crystal  space group  case  functional  remark  theoretical energy band gap [eV]
Ag<sub>3</sub>NO<sub>3</sub>Se  R3c, rhombohedral  under uniaxial strain of +1% in the [1-100] direction  M06-SX  -  2.17
Ta6HfRu  I4/mmm  -  WC  -  0.00
Mo<sub>3</sub>Rh  Pm-3n, cubic  (110) plane strained biaxially by +1.5%  LDA  -  0.00
CSi<sub>7</sub>  P-4m2, tetragonal  -  WC  -  0.00
CuIr<sub>3</sub>N  Pm-3m, cubic  -  PBEsol  -  0.00
Hf<sub>2</sub>PdZn  Fm-3m, cubic  -  r2SCAN  -  0.00
CoV<sub>2</sub>  P-3m1, trigonal  -  r2SCAN  doubtful  0.00
Mo<sub>2</sub>Te<sub>6</sub>W  C2/m, monoclinic  -  rVV10  -  0.00